DFT results

Al(C2H5)F on Al-terminated Al3Ta(110) by rev-vdW-DF2 => minimum adsorbate–surface Al–Ta distance 2.69 Å, nearest-neighbor distance from adsorbate Al to surface Al 2.79 Å, minimum adsorbate–surface F–Al distance 1.89 Å, Al–C bond distance in the adsorbate 1.97 Å, maximum C-H bond length within the adsorbate 1.11 Å, intramolecular C–C bond length of the adsorbed species 1.53 Å